Calculated properties

Formula  Space group  System  Method  Remark  Result
β-Si3N4(0001) surface terminated with 6.0 NH2 and 6.0 NH per nm²  -  band of the antisymmetric N-H stretch of NH2 bonded to Si (one mode per cell) at the reacting site before the step N-HfCl3* + N2H4 → N-HfCl2(NHNH2)* + HCl (earlier: HfCl4 binds at N-H and loses Cl as HCl), lateral cell size 1.5 nm²  r2SCAN+rVV10  such values missed their lab check in r2SCAN+rVV10  harmonic wavenumber 3641 cm-1; anharmonic wavenumber (Morse estimate) 3483 cm-1; harmonic wavenumber with D in place of H 2684 cm-1
gaseous Ti(vinyl)(OMe)3  -  name: trimethoxo(vinyl)titanium  G0W0@ωB97X-D3(BJ)//ωB97X-D3(BJ)  not checked against measurements  binding energy of occupied level 7 (counted from the highest, with levels of like energy grouped) 14.9 eV; binding energy of occupied level 8 (counted from the highest, with levels of like energy grouped) 15.2 eV; binding energy of occupied level 9 (counted from the highest, with levels of like energy grouped) 15.4 eV; binding energy of occupied level 10 (counted from the highest, with levels of like energy grouped) 15.4 eV; binding energy of occupied level 11 (counted from the highest, with levels of like energy grouped) 15.6 eV; binding energy of occupied level 12 (counted from the highest, with levels of like energy grouped) 18.0 eV
GaAl3P4  P-43m  Si-on-P substitution, chemically ordered alloy  DD-RSH-CAM  -  distance from the Si atom to its nearest neighbour, Al (charge +1) 2.45 Å; displacement of the Si atom from the lattice site (charge +1) 0.06 Å; distance from the Si atom to its nearest neighbour, Ga (charge 0) 2.38 Å; displacement of the Si atom from the lattice site (charge 0) 0.10 Å
alpha-Al2O3  -  C-on-Al substitution, net spin moment: 1 μB for charge 0, 0 μB for charge -1  hybrid DFT (HSE06)  it has rearranged away from the named sites  transition level above valence band (0/-1) 5.01 eV; transition level below conduction band (0/-1) 3.10 eV
Pca2_1 Hf0.5Zr0.5O2 (100) slab in vacuum (6 cation layers)  -  polar axis c, Hf and Zr in alternate planes, 1×2 cell, bare, doped with 1 Y for Hf and 1 interstitial H per 51 Å² cell, dopants in the outermost cation layer at the face with the lower vacuum level before doping  r2SCAN+rVV10  not checked against measurements; the doped film is only metastable  solution energy (taking up bixbyite Y2O3 and H2O and giving off monoclinic HfO2) -1.503 eV per Y; change on doping in the vacuum-level step (face with the higher vacuum level before doping minus face with the lower vacuum level before doping) 1.24 eV
product complex of the gas-phase protolysis V(N(CH3)2)4 + HCOOH → V(N(CH3)2)3(HCOO) + HN(CH3)2  -  doublet state  r2SCAN-D4//ωB97X-D3(BJ)  not checked against measurements  enthalpy at 298 K relative to the separated reactants -103.2 kJ/mol
amorphous InGaZnO4 of low density (4.75 g/cm³)  -  In atom (with a share of the trapped electrons; neighbours O at 2.07, 2.30 and 2.31 Å; nearest metal In at 2.80 Å; 1.41 Å from the defect) at an O vacancy with one H 3.0 Å away (charge -1; as H on metal; the missing O was bonded to 2 In and 1 Zn; the metals nearest to the vacant site are In at 1.4 Å, In at 2.4 Å, Zn at 2.6 Å, Ga at 3.1 Å and In at 3.7 Å)  DFT (r2SCAN)  not checked against measurements; a learned potential made the glass; metals trap two of the electrons, and in HSE06 such forms are almost never as stable as charge +1; without the cell's charged background, about 0.2 eV higher per unit of positive charge; with the core hole its sign may differ  initial-state In 1s binding-energy shift (relative to its element's mean in the defect-free film) 0.23 eV; initial-state In 1s binding-energy shift (relative to the same atom without the defect) -0.02 eV
pre-reaction complex of the gas-phase oxidative addition MoI4 + H2O → MoH(OH)I4  -  triplet spin state  ωB97M-V//ωB97X-D3(BJ)  not checked against measurements  enthalpy at 298 K relative to the separated reactants -52.1 kJ/mol
a single Co adatom on Cu(100) with Bi in a quarter of its top layer  -  -  RPBE  not checked against measurements; the adatom is metastable, as it's lower once it enters or rearranges the surface; the added element's arrangement is assumed  hopping diffusion barrier in the easiest direction 0.386 eV; barrier for exchange with a surface atom 0.074 eV
alpha-GaN  -  Ca–Mn complex (Ca_Ga–Mn_Ga), net spin moment: 2 μB for charge +1, 3 μB for charge 0  r2SCAN + one-dimensional multiphonon theory with HSE06 coupling  from an extrapolated curve; such values missed their lab check badly, and real capture can be far faster  direct multiphonon capture cross-section at 300 K (hole capture at charge 0) 1.6e-14 cm²
wurtzite AlN  P63mc  Ca on Al's site next to Sc on Al's site, charge 0, spin 1/2, about C1 symmetry, nucleus: Al with 4 N at 1.85 to 1.93 Å, 1.93 Å from the atom with the most spin  hybrid DFT (HSE06)  the isotropic part lacks core polarization  isotropic ²⁷Al hyperfine coupling a -20.9 MHz; axial ²⁷Al hyperfine coupling b (A∥ = a + 2b) 0.93 MHz
near-interface Ga dangling bond (three N neighbours) with an extra O, Al2O3 on Al0.25Ga0.75N(0001)  -  0.8 Å from the Al2O3/Ga-face Al0.25Ga0.75N(0001) interface (interface 1), on the Al0.25Ga0.75N side  hybrid DFT (HSE06)  one site in one model; a lower structure may be missing; the passivant also bonds to other atoms; this method missed its lab check  transition level above valence band of Al0.25Ga0.75N (+1/0) 0.88 eV; transition level above valence band of Al0.25Ga0.75N (0/-1) 1.02 eV